Computed values

- As₂Mg₄S(001) surface (space group I4̄2d, No. 122): r2SCAN surface energy 0.56 J/m2
- tetragonal BaO₃Ti (space group P4mm, No. 99): the study of doping limits (r2SCAN, against HSE06's band edges) n-type doping limit below the conduction-band bottom -0.92 eV, p-type doping limit above the valence-band top 0.86 eV
- AlAs₃O₆ (space group Cc, No. 9): HSE06 calculated least direct gap 5.16 eV
- In2SnTe (space group I-42d): vdW-DF3-opt2 volume 36.9 Å³/atom
- NiAs-type BiRh: r2SCAN+rVV10, for its lowest face surface energy 1.03 J/m², work function 4.25 eV
- zircon-type CrHoO₄: r2SCAN+U formation energy -2.82 eV/atom
- CaFeLaO₆W (space group P1, No. 1): r2SCAN+U+rVV10 largest atomic moment 3.41 μB, magnetisation 0.00 T, lead of parallel spins over the best other order -30 meV per magnetic atom
- Co₃GaGe₂(101̄0) surface (space group P6/mmm, No. 191): r2SCAN surface energy 1.73 J/m2
- Hf24GeSi7O64 (space group P-42m): r2SCAN formation energy -3.56 eV/atom
- Sc16ZrGe15O56 (space group R-3m): r2SCAN formation energy -2.81 eV/atom
- Be8Cd8Sn16BiP31 (space group P1), (111) surface: r2SCAN (remark: may be polar) surface energy 0.77 J/m2
- PdH6C4O4 (space group P21/m): r2SCAN+rVV10 density 2.30 g/cm³, energy above competing phases 184 meV/atom, cohesive energy 4.64 eV/atom